DFT results

* Mg1 S6 Ta2 in C2/m, #12: MACE-MPA-0 (machine-learned potential) B0 27 GPa
* Cd1 Pt1 in P4/mmm, #123: TPSS atomic volume 17.1 Å3/atom
* C1 Sn1 Y1 Zr1 in P-3m1, #164: LDA electronic DOS in a window of about ±0.2 eV centered on the Fermi energy 0.382 states/eV per atom
* Ca1 Ga2 Mg4 Sn2 Sr1 in Amm2, #38: r2SCAN atomic volume 25.2 Å3/atom